Simulation summary

the Ca-Pd-Au-In compound Ca2Pd2Au5In (space group P4/mbm) was studied in r2SCAN, where its interband imaginary permittivity ε″ at 3 eV equals 8.8 and its interband imaginary permittivity ε″ at 5 eV equals 4.8.
Nb4AlGeC2 (space group P-6m2) was studied in r2SCAN, where its interband imaginary permittivity ε″ at 3 eV equals 18 and its interband imaginary permittivity ε″ at 5 eV equals 12.